* triclinic Sb2STe2 (P-1, triclinic), neutral S-on-Sb antisite (SSb) (next to 2 S and 4 Te), 30-atom supercell: HSE06+D3(BJ) calculated maximum bandgap in the neighbourhood of the Fermi energy 0.512 eV, calculated E_gap (HOMO-LUMO) 0.000 eV
* trigonal FeCo6Pd (P3m1, trigonal), (11-20) facet, 6.3 Å thick: HSE12 (remark: doubtful: the run may have ended in a false, metastable or unconverged electronic or spin state) work function 4.10 eV
* trigonal Zr3Cr8Al (P3m1, trigonal), neutral Cr vacancy defect (VCr) (site 2 of 4), 36-atom supercell: PBEsol density of electronic states g(E) within roughly 0.4 eV on either side of the Fermi level 1.018 states/eV per atom
* hexagonal Zr5Ge3N (P63/mcm, hexagonal), neutral N vacancy defect (VN), 36-atom cell, chemical potentials of the pure elements: HSE06 (remark: doubtful: it includes the strain energy of another functional's geometry) energy of formation 3.03 eV
* rhombohedral BaOsF6 (R-3m, rhombohedral), (11-20) facet, 7.5 Å thick: r²SCAN maximum spin magnetic moment on a single atom 1.185 μB
* triclinic Zr2Cu2P3 (P-1, triclinic), neutral P-on-Cu antisite (PCu) (4-fold site), 28-atom cell, chemical potentials of the pure elements: HSE06 (remark: doubtful: it includes the strain energy of another functional's geometry) energy of formation 2.19 eV
* rhombohedral Ba2PbB6O12 (R-3, rhombohedral), neutral Pb-on-Ba antisite (PbBa), 42-atom supercell: DD-RSH-CAM calculated maximum bandgap in the neighbourhood of the Fermi energy 6.583 eV, calculated E_gap (HOMO-LUMO) 6.583 eV
* tetragonal ordered Mg0.25Zn0.75O (I4/mmm, tetragonal), (100) facet, 4.3 Å thick: HSE06 electron affinity (EA) 3.04 eV
* tetragonal Pt8Sn (I4/mmm, tetragonal): SevenNet-l3i5 (machine-learned potential) elastic constant C44 59.24 GPa, highest zone-center phonon frequency of the computed cell 151.8 cm^-1, ν (Hill average) 0.407, speed of sound (longitudinal, polycrystalline) 3.826 km/s, polycrystalline transverse sound velocity 1.513 km/s, elastic Debye temperature θD 201.5 K
* A15 Nb3Ir, substitutional Sb impurity at the Ir site (SbIr), substituted fraction x = 1/8: vdW-DF3-opt2 density of electronic states g(E) within roughly 0.4 eV on either side of the Fermi level 0.827 states/eV per atom
* Ba5Mg4In4 (C2/m), (101) surface, 9.4 Å film: PBEsol (remark: doubtful: the cells may differ in a second way, such as a distortion that only some of them made, so their differences needn't come from the stated change) surface formation energy 0.52 J m⁻²
* hexagonal PbGe5Se6 (P-62m, hexagonal): r2SCAN+rVV10 (remark: doubtful: the cell and its end members may not have kept one structure) alloy formation enthalpy from the P63/mmc parent compounds PbSe and GeSe 14.51 meV/atom